First-principles data

A Si dangling bond (backed by two Si and one O) (charge +1; 1.0 Å into the Si from the interface; nearest its centre are Si at 0.0 Å, O at 1.6 Å and Si at 2.3 Å) in a stack of SiO2 on Si(001) under 1.5% biaxial tension was studied in PBEsol on HSE06 geometries (remark: atoms' shifts narrowly missed their lab check; one small model of the interface), where its initial-state Si 2p binding-energy shift caused by the defect (one atom 0.0 Å from the defect's centre) equals 1.74 eV, its initial-state O 1s binding-energy shift caused by the defect (one atom 1.6 Å from the defect's centre) equals 1.21 eV, its initial-state Si 2p binding-energy shift caused by the defect (one atom 2.3 Å from the defect's centre, the lower in value of 2 sorts there) equals 0.63 eV, its initial-state Si 2p binding-energy shift caused by the defect (one atom 2.3 Å from the defect's centre, the higher in value of 2 sorts there) equals 0.77 eV, its initial-state Si 2p binding-energy shift caused by the defect (one atom 3.2 Å from the defect's centre) equals 0.62 eV and its initial-state O 1s binding-energy shift caused by the defect (one atom 3.3 Å from the defect's centre) equals 0.52 eV.